Computed values

r²SCAN + SOC gives electrons in TaSiAs (space group P4/nmm) (remark: The undoped crystal's own electrons and holes change the coefficient by 10 μV/K or more up to 10²¹ per cm³ at 300 K, up to 10²¹ at 600 K and up to 10²¹ at 900 K, and the second set's often at heavier doping and lower temperature too. Those values, of which some even have their sign reversed, hang on the overlap, and on giving electrons and holes the same relaxation time. r2SCAN can close a real gap. HSE06 gives these bands no gap) a thermopower at 900 K for a doping level of 1e+18 cm⁻³ of 0 μV/K, a thermopower at 900 K for a doping level of 1e+19 cm⁻³ of 0 μV/K, a thermopower at 900 K for a doping level of 1e+20 cm⁻³ of -2 μV/K and a thermopower at 900 K for a doping level of 1e+21 cm⁻³ of -13 μV/K.
r²SCAN+rVV10 predicts that BaSrCa2Sb2O (space group I4mm) has a frequency of the highest phonon mode of 364 1/cm, a frequency of the uppermost LO branch as q → 0 of 342 1/cm, an average phonon wavenumber of 150 1/cm, a Debye temp. (from avg. phonon frequency) of 288 K, a widest phononic band gap of 0 1/cm and a phonon zero-point energy EZP of 27.9 meV/atom.
r²SCAN and r²SCAN+rVV10 predicts that YInS2 (space group R3m, No. 160) has a static dielectric constant ε0 of 40.
r²SCAN+rVV10 predicts that KSrPS4 (space group Pnma, No. 62) has a K-projected ⟨ωph⟩ of 91 1/cm, a Sr-projected ⟨ωph⟩ of 107 1/cm, a P-projected ⟨ωph⟩ of 415 1/cm and a S-projected ⟨ωph⟩ of 230 1/cm.
r2SCAN predicts that NaP (sodium monophosphide) (space group P212121, No. 19) (remark: signs depend on the cell's orientation) has an e14 of 0.07 C/m², an e25 of 0.37 C/m² and an e36 of -0.32 C/m².
HSE06 + SOC predicts that Li2Si (space group R-3m, No. 166) has a σa/τ (undoped, 300 K) of 520 ×10¹⁸ per Ω m s, a σa/τ (undoped, 600 K) of 520 ×10¹⁸ per Ω m s, a σa/τ (undoped, 900 K) of 520 ×10¹⁸ per Ω m s, an intrinsic σ/τ along c at room temperature of 140 ×10¹⁸ per Ω m s, an intrinsic σ/τ along c at 600 K of 140 ×10¹⁸ per Ω m s and an intrinsic σ/τ along c at 900 K of 140 ×10¹⁸ per Ω m s.
r²SCAN+U predicts that Mg2NbMoO6 (space group R3, No. 146) (remark: without LO-TO splitting) has a maximum zone-center phonon frequency (no LO-TO splitting) of 753 1/cm.
r²SCAN+rVV10 gives ZrTe3 (zirconium tritelluride) (space group P21/m, No. 11) a shortest Te–Te distance of 2.82 angstrom and a NN Zr–Te separation of 2.95 angstrom.
r²SCAN+rVV10 predicts that Ca6S5 (space group C2/m, No. 12) (temp. 600 K) has an intragranular κ_lat along the a axis (grain size 100 nm) of 4.1 W/m-K, an intragrain lattice thermal conductivity along b for a grain size of 100 nm of 3.8 W/m-K and a phonon thermal conductivity in the c direction inside one 100 nm grain of 4.1 W/m-K.
r2SCAN gives defect chalcopyrite cobalt thiogallate (temp. 600 K) a κL of 7.6 W/m-K, an isotopically pure lattice thermal conductivity of 7.7 W/m-K, a phonon thermal conductivity κph in grains of size 100 nm of 4.3 W/m-K, a phonon thermal diffusivity of 3.9 mm²/s, a volumetric heat capacity at constant volume of 1.94 MJ/(m³ K) and an anharmonic linewidth/frequency (heat-capacity-weighted, %) of 1.5.
r2SCAN predicts that Pr3Si2O7Cl3 (space group P21, No. 4) (temp. 600 K) has a 50% thermal conductivity accumulation frequency of 43 1/cm and a 90% thermal conductivity accumulation frequency of 290 1/cm.
r2SCAN predicts that Tb3ONSe2 (space group C2/m, No. 12) (temp. 600 K) has a median group velocity of heat-carrying phonons along the direction of lowest thermal conductivity of 1.6 km s⁻¹ and a median τph (heat carriers, lowest-κ direction) of 9.3 ps.
HSE06 + SOC gives holes in ZnMoN2 (space group P63/mmc) a thermopower at 600 K for a doping level of 1e+18 cm⁻³ of 536 μV/K, a thermopower at 600 K for a doping level of 1e+19 cm⁻³ of 339 μV/K, a thermopower at 600 K for a doping level of 1e+20 cm⁻³ of 159 μV/K and a thermopower at 600 K for a doping level of 1e+21 cm⁻³ of 43 μV/K.
r2SCAN predicts that cubic perovskite silver metaniobate has a hull distance of 45 meV/atom, a cohesion energy of 5.62 eV per atom and a D_calc of 6.65 g/cm3. Measurements on AgNbO3 (phase not stated) find a density of 6.8 g/cm³ (theoretical (X-ray) density).
r2SCAN gives Ho2CuGe4O12 (space group P-1, No. 2) (temp. 300 K) a cubic anharmonicity of the forces at classical thermal amplitudes as a percentage of the harmonic term of 15, a percentage contribution of four-phonon processes to the scattering of heat-carrying phonons of 15 and a percentage contribution of tunneling to thermal conductivity of 9.
r2SCAN predicts that InTa7O19 (space group P-6c2) has an In-projected ⟨ωph⟩ of 113 1/cm, a Ta-projected ⟨ωph⟩ of 181 1/cm and an O-projected ⟨ωph⟩ of 456 1/cm.
HSE06 + SOC predicts that free carriers (electrons) in Na2Sn(OH)6 (disodium tin hexahydroxide) (space group R-3, No. 148) has a thermopower at room temperature for a doping level of 1e+18 cm⁻³ of -391 μV/K, a thermopower at room temperature for a doping level of 1e+19 cm⁻³ of -202 μV/K and a thermopower at room temperature for a doping level of 1e+20 cm⁻³ of -63 μV/K.
r2SCAN predicts that LaAu (space group Pnma, No. 62) has a phonon free energy at 50 K of 12 meV/atom, a phonon free energy at 100 K of 3 meV/atom, a phonon free energy at 200 K of -32 meV/atom, a phonon free energy at 298 K of -80 meV/atom, a phonon free energy at 600 K of -269 meV/atom and a phonon free energy at 1000 K of -581 meV/atom.
r2SCAN gives Pr5As2O10Cl (space group C2/m, No. 12) an electronic part of the relative permittivity (εel) of 4.08, an ε_ion of 16.8, a n of 2.02, a double refraction of 0.088, a R (below Eg) of 0.114 and an electronic polarizability of 35.7 Å³ per formula unit.
r2SCAN predicts that monoclinic copper germanium sulphide (remark: signs depend on the cell's orientation) has a piezoelectric matrix element d11 (strain-charge form) of 1.2 pC/N, a piezoelectric matrix element d12 (strain-charge form) of -0.5 pC/N, a piezoelectric matrix element d13 (strain-charge form) of -0.4 pC/N, a piezoelectric matrix element d15 (strain-charge form) of -0.2 pC/N, a piezoelectric matrix element d24 (strain-charge form) of -0.2 pC/N and a piezoelectric matrix element d26 (strain-charge form) of -0.7 pC/N.
r2SCAN predicts that hexagonal perovskite Ba3MgSb2O9 has a one-dimensional rms displacement of Ba atoms at 0 K of 0.037 angstrom, a one-dimensional rms displacement of Mg atoms at 0 K of 0.050 angstrom, a one-dimensional rms displacement of Sb atoms at 0 K of 0.029 angstrom and a one-dimensional rms displacement of O atoms at 0 K of 0.060 angstrom.
r2SCAN predicts that ZrCoAs (space group F-43m, No. 216) (temp. 600 K) has a 50% thermal conductivity accumulation frequency of 129 1/cm and a 90% thermal conductivity accumulation frequency of 206 1/cm.
r2SCAN predicts that Au3P11 (space group Cm, No. 8) has a one-dimensional rms displacement of Au atoms at 0 K of 0.043 angstrom and a one-dimensional rms displacement of P atoms at 0 K of 0.048 angstrom.
r2SCAN predicts that melanothallite (Cu2OCl2) (temp. 600 K) has a frequency below which phonons contribute 50% of κL in 100 nm grains of 54 1/cm and a frequency below which phonons contribute 90% of κL in 100 nm grains of 198 1/cm.
HSE06 + SOC gives Bi4Se3S3 (space group Pmc21, No. 26) an intrinsic Seebeck coefficient at 600 K of -359 μV/K and an intrinsic Seebeck coefficient at 900 K of -306 μV/K.
r2SCAN gives GeRuTe (space group P21/c) (at 600 K) a 50% thermal conductivity accumulation frequency of 73 1/cm and a 90% thermal conductivity accumulation frequency of 152 1/cm.
r²SCAN+U gives NiVF6 (space group P-1) an average second-order on-site IFC of Ni atoms of 220 N/m, an average second-order on-site IFC of V atoms of 536 N/m and an average second-order on-site IFC of F atoms of 141 N/m.
r2SCAN predicts that Sc3PtZn2 (space group P-3m1, No. 164) has a superconducting pairing gap of 0.15 meV, a superconducting gap spread of 45 %, a λL of 60 nm, a ξ of 390 nm, a phonon-enhanced Sommerfeld coefficient of 14 mJ/(K² mol of formula units) and a total density of states at EF (spin up + spin down) of 0.64 per eV per atom.
r2SCAN gives BaCaF2 (space group R-3m, No. 166) (remark: may be too low, without LO-TO splitting) a frequency of the highest phonon mode of 344 1/cm.
r²SCAN + SOC predicts that free carriers (electrons) in AgPt2S4 (space group P2/m, No. 10) (remark: The undoped crystal's own electrons and holes change the coefficient by 10 μV/K or more up to 10¹⁸ per cm³ at 600 K and up to 10¹⁹ at 900 K, and the second set's often at heavier doping and lower temperature too. Those values hang on the gap, and on giving electrons and holes the same relaxation time. r2SCAN usually makes a gap too narrow. HSE06 gives these bands a gap of 1.12 eV) has a thermopower at 900 K for a doping level of 1e+18 cm⁻³ of -210 μV/K, a thermopower at 900 K for a doping level of 1e+19 cm⁻³ of -330 μV/K, a thermopower at 900 K for a doping level of 1e+20 cm⁻³ of -242 μV/K and a thermopower at 900 K for a doping level of 1e+21 cm⁻³ of -103 μV/K.
r²SCAN and r²SCAN+rVV10 predicts that K2AgVSe4 (space group Fddd, No. 70) (remark: has imaginary modes) has a frequency of the highest polar LO mode of 374 1/cm.
r²SCAN+rVV10 and r²SCAN gives SiTe2 (silicon ditelluride) (space group I-42d, No. 122) an effective LO phonon energy ħω_LO of 25 meV.